Computed values

## 4H-SiC, Mn on C's site, 4H polytype, quasi-cubic (k) C site, charge +2, 3 unpaired electrons, Mn relaxed off the site, like an interstitial beside a vacancy, no free-carrier scattering, 1e20 defects/cm³
HSE06 (partly with r2SCAN force constants) + T-matrix and Boltzmann transport results
remark: the same calculation in r2SCAN missed its lab check on dopants that give free carriers; the defect's scattering is probably a little low; leaves out scattering by the defect's spin or reorientation; from a small supercell, whose images affect the defect strongly
mean defect scattering rate of 2 THz phonons: 0.79 ns⁻¹
mean defect scattering rate of 3 THz phonons: 8.5 ns⁻¹
mean defect scattering rate of 4 THz phonons: 220 ns⁻¹
mean defect scattering rate of 6 THz phonons: 230 ns⁻¹
mean defect scattering rate of 8 THz phonons: 220 ns⁻¹
mean defect scattering rate of 12 THz phonons: 170 ns⁻¹

## amorphous InGaZnO_x (In/Ga/Zn molar ratio 3/2/1), Ga atom (bonded to 5 O; 3.68 Å from the defect) at interstitial H (charge -1; as H on metal; nearest metals In at 1.9 Å, In at 1.9 Å, Zn at 2.7 Å, In at 3.2 Å and In at 3.3 Å)
HSE06 on r2SCAN geometries results
remark: such values missed their lab check; a learned potential made the glass; usually not the lowest form at this charge
⁷¹Ga quadrupole coupling C_Q (eQV_zz/h): -16.7 MHz

## bare Ir(111), O atom (bonded to 3 Ir of the surface) of reacted N2O (split into N2 (on Ir) and O (on Ir)), coverage 0.98 per nm²
r2SCAN on r2SCAN+rVV10 geometries results
remark: other products may be lower
ground-state Bader charge of O: -0.78 e
Bader atomic charge q(O) in the core-hole final state, hole charge counted: -0.62 e
ΔN_Bader of the adsorbate (core-hole state minus ground state, overestimates charge transfer): 0.85

## gas-phase ion-pair process e⁻ + In(CF3)2 → In(CF3)⁺ + CF3⁻ + e⁻
ωB97M-V//ωB97X-D3(BJ) results
remark: not checked against measurements
thermochemical onset at 0 K: 7.19 eV

## surface reaction RhCl3(ads) + H(ads) → RhCl2(ads) + HCl(ads) on Al/Rh-terminated RhAl(110)
r2SCAN+rVV10//rev-vdW-DF2 results
remark: this method puts whole depositions too far uphill
reaction energy with each species adsorbed separately: 0.86 eV

## aqueous-phase [ZrCl4(H2O)2], octahedral structure, 2S + 1 = 1
ωB97M-V/SMD//B3LYP-D4 with no outer waters results
minimum Zr–Cl Wiberg bond order: 0.79
largest Zr–Cl Wiberg bond order: 0.92
minimum zirconium–water Wiberg bond index: 0.33
highest WBI among the Zr–H2O bonds: 0.36

## SiH4 adsorbate on a clean RuAl(110) substrate, coverage 1.00 per nm², reacted: split into SiH2 (on Ru) and 2 × H (on Ru), 2 Si-H bonds opened
RPBE results
remark: the same calculation in r2SCAN+rVV10 missed its lab check
reaction energy for chemisorption from the gas, with reaction at the surface (negative = exothermic): -2.26 eV

## Si-terminated C49-TiSi2(021) (unit cell with a < c < b) with an adsorbed layer of SiH3, simulation cell of 1.36 nm² in the surface plane
optB88-vdW//rev-vdW-DF2 results
remark: not checked against measurements; the surface itself rearranges
average formation energy per adsorbate with respect to SiH4 and H2 gases, 8.1 adsorbates/nm²: -0.32 eV